crystal	method	result
Si⁰→Si²⁺→O migration step of C in the Si(001)/SiO2 interface structure (entry 38 of model A, with Si–Si = 2.34 Å and ∠(Si–O–Si) = 143°)	r²SCAN (CP2K, on a learned potential's structure)	E_f (relative to the atom in c-Si) 0.76 eV; final-state energy relative to the initial state of the hop 4.18 eV
O on Re–Ir–Re(0001) under -1% strain	PET-MAD (a learned potential)	oxygen adsorption energy (θ = 1/4 ML) -4.34 eV; adsorption energy of oxygen on increasing the coverage from 1/4 to 1/2 ML -4.30 eV; ΔE_ads(O, 1/2 → 1 ML) -3.86 eV; ν(O–surface) at 1/4 ML coverage 527 cm-1
O on Ti–Pt–Ti(0001) under +5% strain	PET-MAD (a learned potential)	oxygen adsorption energy (θ = 1/4 ML) -7.43 eV; adsorption energy of oxygen on increasing the coverage from 1/4 to 1/2 ML -7.22 eV; ΔE_ads(O, 1/2 → 1 ML) -6.59 eV; ν(O–surface) at 1/4 ML coverage 436 cm-1
lithium diffusion via the O–Si⁴⁺–O path around site 30 (∠Si–O–Si = 153° and 157°) in Si(001)/SiO2 interface model B with a net charge of +1	DFT-HSE06	defect formation energy relative to the atom in c-Si and an equally charged host -2.53 eV; final-state energy relative to the initial state of the hop -0.145 eV; migration barrier height ΔEm 0.294 eV
Σ3 (112) twin boundary in tungsten with sulfur replacing the host atom at one spacious site per 4 boundary unit cells	LDA (SIESTA, on a learned potential's structure, single-ζ)	grain boundary specific resistivity 1.176 fΩ m²
sample 23 of the junction between amorphous Ti0.50Si0.50 and the underlying Si with one Sn atom in an interstice of the film (site 1, coordination shell of 4 Ti and 5 Si)	a tunnelling model on r²SCAN (VASP, relaxed)	log₁₀[ρc/(Ω cm²)] -9.36
chemisorbed O on 1 ML of Rh on Ir-covered Ag(111) strained by +2%	PET-MAD (a learned potential)	oxygen adsorption energy (θ = 1/4 ML) -3.36 eV; adsorption energy of oxygen on increasing the coverage from 1/4 to 1/2 ML -3.00 eV; ΔE_ads(O, 1/2 → 1 ML) -2.38 eV; ν(O–surface) at 1/4 ML coverage 389 cm-1
As-on-Ge defect in atomic layer 3 (site 1, next to 4 Ge atoms) of the Ge/amorphous Ti0.50Ge0.50 junction, sample 2	PET-MAD (a learned potential, unrelaxed)	dopant segregation energy referenced to the bulk -0.202 eV
Σ3 (110) twist grain boundary in Mo with B at interstitial site 1 and N at interstitial site 2	PET-MAD (a learned potential)	per-defect segregation energy -1.14 eV; GB energy -1.08 J m-2; volume expansion per unit boundary area 0.451 Å
Mo Σ7(123) GB with interstitial S at site 2	PET-MAD (a learned potential)	per-defect segregation energy -2.56 eV; volume expansion per unit boundary area 0.700 Å
amorphous Ti0.62(Si,Ge)0.38 contact to Si0.5Ge0.5 with Se substituting for Si in the film (site 2 of sample 1, neighbours: 5 Ti, 2 Ge)	PET-MAD (a learned potential, unrelaxed)	dopant segregation energy referenced to the bulk -2.39 eV
oxygen on a monolayer of Pt on Ru(0001), after 30 L of O2 at 200 K	BEEF-vdW (VASP)	differential O adsorption energy at the final coverage -0.305 eV; average adsorption energy E_ads per oxygen adatom -0.247 eV
wide sample 1 of the contact of amorphous Ti0.50Si0.50 on silicon with Si replaced by P at plane 3, site 1 (4 Si neighbours)	DFT-r2SCAN	excess volume introduced by the dopant -5.55 Å³; energy retained once the dopant has been removed 0.025 eV; absolute residual volume change after dopant removal 2.4 Å³
interfacial N diffusion step in Si(001)/SiO2 (model B, entry 30, path Si⁰→Si²⁺→O, r(Si-Si) = 2.37 Å, θ(Si-O-Si) = 143°, strain = +0.4%)	HSE06 (VASP, on a learned potential's structure)	final-state energy relative to the initial state of the hop 3.90 eV; migration barrier height ΔEm 4.96 eV
Σ5(310) grain boundary in Cu with C at interstitial site 1 and substitutional S at the tight site	r²SCAN (our DFT code, relaxing)	per-defect segregation energy -0.753 eV; GB energy -0.234 J m-2; volume expansion per unit boundary area 1.29 Å
Σ13(320) GB in Mo with B_i (site 1) + B_i (site 2)	PET-MAD (a learned potential)	per-defect segregation energy -2.50 eV; GB energy -0.549 J m-2; volume expansion per unit boundary area 0.332 Å
P diffusion step along the Si²⁺–O–Si⁴⁺ path across bridge #16 (145° angle at O) at the model B Si(001)–SiO2 interface	PET-MAD (a learned potential)	E_f (relative to the atom in c-Si) 3.28 eV; final-state energy relative to the initial state of the hop 0.142 eV
O on Zr(0001) under +2% strain	PET-MAD (a learned potential)	oxygen adsorption energy (θ = 1/4 ML) -7.21 eV; adsorption energy of oxygen on increasing the coverage from 1/4 to 1/2 ML -6.86 eV; ΔE_ads(O, 1/2 → 1 ML) -6.68 eV; ν(O–surface) at 1/4 ML coverage 448 cm-1
sample 17 of Si0.5Ge0.5 contacted by amorphous Ti0.50(Si,Ge)0.50 with the Si atom at site 1 of plane 4 (adjacent to 2 Ge and 2 Si) replaced by In	r²SCAN (VASP, relaxed, k points: 6, spin orbit: False)	dopant segregation energy referenced to the bulk -0.341 eV; electron barrier height shift 0.455 eV; excess volume introduced by the dopant 6.92 Å³
oxygen on +3%-strained Re_ML/Pt(111)	the mean of r²SCAN and BEEF-vdW	oxygen adsorption energy (θ = 1/4 ML) -3.83 eV; adsorption energy of oxygen on increasing the coverage from 1/4 to 1/2 ML -3.56 eV; ΔE_ads(O, 1/2 → 1 ML) -3.13 eV; work function change at 1/4 ML -0.19 eV; ν(O–surface) at 1/4 ML coverage 457 cm-1; energy of surface–subsurface layer interchange in the presence of chemisorbed O 0.50 eV atom⁻¹
compound H(H3C)2Si–OSiF3	CCSD(T) (PySCF, jul-cc-pV(D+d)Z)	Si–O bond strength 5.799 eV; ΔE_rxn with atomic F -0.539 eV
O_ads on Ir(111) covered with one monolayer of Al	PET-MAD (a learned potential)	oxygen adsorption energy (θ = 1/4 ML) -5.16 eV; adsorption energy of oxygen on increasing the coverage from 1/4 to 1/2 ML -5.67 eV; ΔE_ads(O, 1/2 → 1 ML) -6.26 eV; ν(O–surface) at 1/4 ML coverage 488 cm-1
O on Pd(111) under -3% strain	BEEF-vdW (Quantum ESPRESSO, free layers: 2, layers: 4)	oxygen adsorption energy (θ = 1/4 ML) -0.83 eV; adsorption energy of oxygen on increasing the coverage from 1/4 to 1/2 ML -0.248 eV; ΔE_ads(O, 1/2 → 1 ML) 1.15 eV; work function change at 1/4 ML 0.61 eV; ν(O–surface) at 1/4 ML coverage 448 cm-1
a (10-13) grain boundary in Ru with C in hole 1 and S for its roomy atom	r²SCAN (VASP, on a learned potential's structure, coarse mesh)	per-defect segregation energy -1.12 eV; GB energy -0.717 J m-2
tin replacing silicon at site 1 (surrounded by 1 Zr and 4 Si) in atomic plane 1 of sample 1 of an amorphous Zr0.50Si0.50 contact on silicon	r²SCAN (VASP, relaxed, spin orbit: False)	dopant segregation energy referenced to the bulk -0.396 eV; electron barrier height shift 0.00335 eV; excess volume introduced by the dopant 10.0 Å³
Σ9(114) tungsten grain boundary with silicon in interstice 1 and carbon in interstice 3	PET-MAD (a learned potential)	per-defect segregation energy -1.75 eV; GB energy -0.233 J m-2; volume expansion per unit boundary area 0.874 Å
aluminum incorporated in the film on the silicon site surrounded by 7 titanium and 1 silicon atoms (site 5) in sample 9 of silicon contacted with amorphous Ti0.50Si0.50	a tunnelling model on r²SCAN (VASP, relaxed)	log₁₀[ρc/(Ω cm²)] -8.54
B hopping along O-Si⁴⁺-O at a thick rough Si(001)/SiO2 interface, model C (around 34: Si-O-Si 150° and 149°) at -5.0% strain with charge +1	PET-MAD (a learned potential)	final-state energy relative to the initial state of the hop -1.13 eV; migration barrier height ΔEm 1.21 eV
formation of H3Ge–SiF2–OSiH3 from SiF2 and H3Ge–OSiH3 by insertion	OrbMol (a learned potential, on PBE0 structures)	well depth of the reactant complex 41.20 kJ/mol; insertion barrier ΔE‡ -3.88 kJ/mol; reaction energy ΔE -221.97 kJ/mol
Sn-on-Si defect in atomic layer 4 (site 3, next to 4 Si atoms) of the Si/amorphous Ni0.50Si0.50 junction, sample 4	HSE06 (VASP, unrelaxed)	dopant segregation energy referenced to the bulk -0.0851 eV; electron barrier height shift -0.0184 eV
O_ads on Mo(110) covered with one monolayer of Nb	HSE06 (VASP)	oxygen adsorption energy (θ = 1/4 ML) -4.97 eV; work function change at 1/4 ML -0.20 eV
formation of H3Ge–SiHCl–OH from SiHCl and H3Ge–OH by insertion	HSE06 (Psi4)	insertion barrier ΔE‡ -55.88 kJ/mol; reaction energy ΔE -281.07 kJ/mol